Calculations on Al on B's site next to C on B's site in h-BN in P63/mmc (at the measured lattice, charge -1) with r²SCAN (remark: such values missed their lab check) yield an initial-state N 1s binding-energy shift from the perfect crystal (one atom 3.5 Å from the defect's centre) of -1.45 eV and an initial-state N 1s binding-energy shift from the perfect crystal (one atom 3.7 Å from the defect's centre) of -1.57 eV.
Calculations on the F–Sc complex (F_N–Sc_Ga) in hexagonal gallium(III) nitride (charge 0) with r²SCAN (remark: such values missed their lab check) yield an initial-state N 1s binding-energy shift from the perfect crystal (one atom 2.5 Å from the defect's centre) of -0.46 eV, an initial-state N 1s binding-energy shift from the perfect crystal (one atom 2.8 Å from the defect's centre) of -0.31 eV, an initial-state N 1s binding-energy shift from the perfect crystal (one atom 2.9 Å from the defect's centre, the lower in value of 2 sorts there) of -0.35 eV, an initial-state N 1s binding-energy shift from the perfect crystal (one atom 2.9 Å from the defect's centre, the higher in value of 2 sorts there) of 0.06 eV, an initial-state N 1s binding-energy shift from the perfect crystal (one atom 3.0 Å from the defect's centre) of -0.03 eV and an initial-state N 1s binding-energy shift from the perfect crystal (one atom 3.5 Å from the defect's centre, the lower in value of 2 sorts there) of -0.06 eV.
Calculations on the Sc–Si complex (Sc_Al–Si_Al) in 2H-aluminium nitride (charge -1) with r²SCAN (remark: such values missed their lab check) yield an initial-state N 1s binding-energy shift from the perfect crystal (one atom 1.5 Å from the defect's centre) of -0.65 eV, an initial-state N 1s binding-energy shift from the perfect crystal (one atom 2.5 Å from the defect's centre, the 4th highest in value of 4 sorts there) of -1.10 eV, an initial-state N 1s binding-energy shift from the perfect crystal (one atom 2.5 Å from the defect's centre, the 3rd highest in value of 4 sorts there) of -0.75 eV, an initial-state N 1s binding-energy shift from the perfect crystal (one atom 2.5 Å from the defect's centre, the 2nd highest in value of 4 sorts there) of -0.32 eV, an initial-state N 1s binding-energy shift from the perfect crystal (one atom 2.5 Å from the defect's centre, the highest in value of 4 sorts there) of -0.01 eV and an initial-state N 1s binding-energy shift from the perfect crystal (one atom 3.3 Å from the defect's centre) of -0.93 eV.